Computed values

crystal & symmetry & case & theory & remark & result \\
\hline
ZnIn2Se4 & I-4 & - & TPSS & doubtful: it includes the strain energy of another functional's geometry & relative energy vs. the Aem2 polymorph -9.990 meV/atom \\
CsCdSb & P4/nmm & - & PBEsol & without LO-TO splitting & highest optical phonon frequency at Γ 138 cm-1 \\
Ag$_{2}$In & P6$_{3}$/mmc & at 10 GPa & r2SCAN & - & volume per atom 17.4 Å3/atom \\
MoAg & R-3m & - & PW91 & doubtful: it includes the strain energy of another functional's geometry & formation enthalpy 0.53 eV/atom \\
HfTi$_{2}$N$_{3}$ & I4/mmm & ε$_{biax}$ = +1.5% in the (001) plane & PBE & - & theoretical electronic band gap 0.00 eV \\
ZrTa$_{4}$C$_{5}$ & C2/m & ε$_{biax}$ = +2.4% in the (001) plane & PET-MAD-S 1.6 (machine-learned potential) & - & strain energy per atom 20.70 meV/atom; average in-plane stress (tensile positive) 11.78 GPa \\
CdZnSi2O6 & R3 & +3% biaxial strain in the (0001) plane & PBE+D3(BJ) & - & CBM effective mass 0.28 mₑ \\
MnPtNi$_{2}$ & Pmm2 & ε$_{biax}$ = -1% in the (001) plane & PBEsol & - & a 2.673 Å; length of lattice vector b 4.127 Å; unit-cell edge length c 4.407 Å; crystal density 12.55 g/cm³; mean nearest-neighbour distance 2.527 Å; shortest Mn–neighbor distance in the first coordination shell 2.515 Å \\